{"formula": "Mg at the coincidence-site interface formed by Ru(0001) and 3C-SiC(111) with Si termination", "case": "one solute atom per 0.76 nm², matched at 4:3 surface cells, rotated by 30°, SiC strained by 1.4% and 1.4%", "xc": "DFT (r2SCAN)", "remark": "not checked against measurements; an idealized interface, with no sites tried inside the SiC", "solute free-surface segregation energy, Ru fracture surface vs bulk Ru substitutional site (negative if favourable) [eV]": -1.73}
{"formula": "F solute at the hcp Ru Σ7 (0001) twist grain boundary", "case": "one solute atom per 1.33 nm²", "xc": "DFT (r2SCAN)", "remark": "not checked against measurements", "FS segregation energy with the solute staying at the site exposed by cleavage, substitutional site in bulk Ru as zero (negative = bound) [eV]": -3.77}